Relaxed structures from a DFT study of Ag on Sn's site in SnO2 (P42/mnm)

They can include metastable forms, forms that only their symmetry keeps from distorting, and reference structures, such as a clean host or a free molecule. Many lattices were held, and may come from another functional. Learned potentials proposed many of the starting structures, and made any amorphous part.

A supercell with the defect (1 Ag, 80 O and 39 Sn atoms, net moment 1 μB), relaxed in HSE06:
120
Lattice="9.5191 -4.7596 -6.4013 -4.7596 -9.5191 6.4013 -9.5191 4.7596 -6.4013" pbc="T T T"
O 0.961 -0.959 -11.111
O 1.472 -3.328 -9.584
O -1.461 -1.456 -9.587
Sn 0.017 -0.017 -9.595
O -3.281 1.446 -9.614
O -3.843 -5.686 -8.007
O -0.929 -3.849 -7.995
O 3.84 -3.845 -7.996
Sn -2.385 -2.384 -7.998
Sn 2.382 -2.389 -7.99
O -3.842 -0.923 -8.002
O 0.928 -0.93 -7.985
O -5.681 0.929 -8.006
O -3.335 -8.09 -6.402
O -1.486 -6.248 -6.401
O 3.303 -6.217 -6.401
Sn -4.763 -4.764 -6.404
Sn -0.011 -4.771 -6.398
Sn 4.763 -4.759 -6.399
O -3.306 -3.307 -6.402
O 1.454 -3.311 -6.391
O 6.212 -3.295 -6.406
O -6.22 -1.456 -6.403
O -1.46 -1.462 -6.402
Sn -4.76 0.003 -6.405
Sn 0 0 -6.401
O -8.054 1.452 -6.396
O -3.302 1.463 -6.412
O -5.654 -8.626 -4.817
O -0.931 -8.603 -4.799
O 3.849 -8.584 -4.81
Sn -2.398 -7.159 -4.791
Sn -7.132 -7.146 -4.819
Sn 2.379 -7.139 -4.802
Sn 7.159 -7.123 -4.791
O -3.839 -5.685 -4.804
O 0.915 -5.684 -4.799
O 5.687 -5.678 -4.801
O -0.932 -3.85 -4.803
O -5.678 -3.837 -4.801
O 3.835 -3.836 -4.795
Sn -7.138 -2.379 -4.801
Sn -2.384 -2.383 -4.806
Sn 2.371 -2.379 -4.793
O -8.6 -0.926 -4.798
O -3.839 -0.922 -4.804
O 0.916 -0.918 -4.796
O -5.682 0.914 -4.803
Sn -7.13 2.37 -4.788
O -1.437 -10.996 -3.183
Sn -0.002 -9.521 -3.2
Sn 4.76 -9.514 -3.206
O -3.309 -8.054 -3.185
O 1.458 -8.062 -3.203
O 6.221 -8.058 -3.203
O -6.201 -6.233 -3.215
O -1.462 -6.221 -3.202
O 3.299 -6.216 -3.202
Sn -9.519 -4.761 -3.201
Sn -4.753 -4.758 -3.203
Sn -0.007 -4.761 -3.198
Sn 4.76 -4.759 -3.2
O -8.059 -3.304 -3.199
O -3.298 -3.299 -3.199
O 1.441 -3.286 -3.186
O -10.98 -1.461 -3.198
O -6.218 -1.457 -3.199
O -1.451 -1.465 -3.216
Sn -9.519 -0.006 -3.195
Sn -4.757 0.002 -3.201
O -3.322 1.477 -3.219
Sn 2.371 -11.889 -1.613
O 0.923 -10.433 -1.598
O -5.676 -8.601 -1.605
O -0.921 -8.597 -1.597
O 3.841 -8.594 -1.603
Sn -7.131 -7.14 -1.608
Sn -2.375 -7.136 -1.595
Sn 2.378 -7.14 -1.6
O -8.595 -5.683 -1.606
O -3.828 -5.669 -1.597
O 0.918 -5.682 -1.6
O -10.447 -3.841 -1.6
O -5.675 -3.834 -1.602
O -0.921 -3.834 -1.597
Sn -11.918 -2.396 -1.61
Sn -7.139 -2.38 -1.599
Sn -2.362 -2.361 -1.611
Sn 2.373 -2.373 -1.582
O -8.609 -0.935 -1.591
O -3.828 -0.916 -1.602
O 0.894 -0.893 -1.583
O -1.458 -10.982 0.011
O 3.295 -10.971 -0.006
Sn 0 -9.522 0.004
O -3.299 -8.057 0.001
O 1.46 -8.063 0.002
O -10.972 -6.224 0.005
O -6.213 -6.208 -0.01
O -1.454 -6.212 0.001
Sn -9.523 -4.76 -0.002
Sn 0.004 -4.755 0.003
Sn -4.749 -4.748 -0.003
O -8.062 -3.302 0
O -3.273 -3.271 -0.001
O -1.425 -1.429 0.001
Ag 0 0 0
O 0.921 -10.448 1.605
O -5.688 -8.589 1.583
O -0.918 -8.596 1.601
Sn -7.141 -7.13 1.589
Sn -2.375 -7.135 1.597
O -8.6 -5.674 1.594
O -3.83 -5.67 1.594
O -0.916 -3.833 1.606
O -1.479 -10.965 3.213
Sn -4.777 -9.502 3.194
O -3.298 -8.063 3.186
O -6.232 -6.191 3.183
O -5.72 -8.56 4.71
